Computed values

| formula | symmetry | method | remark | result |
|---|---|---|---|---|
| HfP2O7 | Pa-3 | r2SCAN | has imaginary modes | largest imaginary phonon frequency -84 cm-1; maximum phonon frequency 1297 cm-1 |
| AgP₃S₆ | P2/c, no. 13 | r²SCAN+rVV10 | has imaginary modes | largest imaginary phonon frequency -93 cm-1; maximum phonon frequency 658 cm-1; highest zone-center longitudinal optical phonon frequency 658 cm-1 |
| TiCu₂F₈ | C2/m, no. 12 | r²SCAN+rVV10 | has imaginary modes | largest imaginary phonon frequency -111 cm-1; maximum phonon frequency 726 cm-1; highest zone-center longitudinal optical phonon frequency 726 cm-1 |
| MgBaSe₂ | Cmcm, no. 63 | r²SCAN+rVV10 | has imaginary modes | largest imaginary phonon frequency -34 cm-1; maximum phonon frequency 352 cm-1; highest zone-center longitudinal optical phonon frequency 352 cm-1 |
| Rb2UF8 | Imm2 | r2SCAN | has imaginary modes | largest imaginary phonon frequency -37 cm-1; maximum phonon frequency 580 cm-1 |
| MnSrBaTe₃ | Cmcm, no. 63 | r²SCAN+rVV10 | has imaginary modes | largest imaginary phonon frequency -21 cm-1; maximum phonon frequency 204 cm-1; highest zone-center longitudinal optical phonon frequency 204 cm-1 |
| Ru₂CaBa₃O₉ | P6₃/mmc, no. 194 | r2SCAN | has imaginary modes | largest imaginary phonon frequency -22 cm-1; maximum phonon frequency 798 cm-1 |
| ZnCuSi₂O₆ | C2/c, no. 15 | r2SCAN | has imaginary modes | largest imaginary phonon frequency -36 cm-1; maximum phonon frequency 1129 cm-1; highest zone-center longitudinal optical phonon frequency 1129 cm-1 |
| Hg₂RaF₈ | I422, no. 97 | r2SCAN | has imaginary modes | largest imaginary phonon frequency -20 cm-1; maximum phonon frequency 511 cm-1; highest zone-center longitudinal optical phonon frequency 507 cm-1 |
| Ta₄Ca₅O₁₅ | P3̄m1, no. 164 | r2SCAN | has imaginary modes | largest imaginary phonon frequency -204 cm-1; maximum phonon frequency 943 cm-1 |
| Ag₃SiF₇ | Cm, no. 8 | r2SCAN | has imaginary modes | largest imaginary phonon frequency -17 cm-1; maximum phonon frequency 787 cm-1; highest zone-center longitudinal optical phonon frequency 787 cm-1 |
| LaCuMg2S4 | Cmcm | r2SCAN | has imaginary modes | largest imaginary phonon frequency -46 cm-1; maximum phonon frequency 377 cm-1 |
| Ti₃Sm₂Na₂O₁₀ | I4/mmm, no. 139 | r2SCAN | has imaginary modes | largest imaginary phonon frequency -263 cm-1; maximum phonon frequency 924 cm-1; highest zone-center longitudinal optical phonon frequency 910 cm-1 |
| pyrargyrite (Ag₃SbS₃) | - | r2SCAN | has imaginary modes | largest imaginary phonon frequency -13 cm-1; maximum phonon frequency 335 cm-1 |
| La2BiN | P4/nmm | r²SCAN+rVV10 | has imaginary modes | largest imaginary phonon frequency -37 cm-1 |
| HfInF₅ | P2₁/c, no. 14 | r2SCAN | has imaginary modes | largest imaginary phonon frequency -13 cm-1; maximum phonon frequency 636 cm-1 |